Computed values

Ta4Nb3 [I4/mmm] was studied in MACE-MPA-0 (machine-learned potential), where its lowest optical phonon at the zone centre (negative if imaginary) equals 38.90 cm⁻¹.
Cu2CdGeSe2S2 [No. 1] was studied in evGW0@PBEsol, where its theoretical band gap equals 0.65 eV.
Within r2SCAN meta-GGA, MgGdCu2 [Fm-3m] is found to have a theoretical band gap of 0.00 eV.
In3AlAs2Sb2 [No. 35] (+1% uniaxial strain along [010]) was studied in HSE06 hybrid DFT (remark: without LO-TO splitting), where its top optical phonon equals 311 cm⁻¹.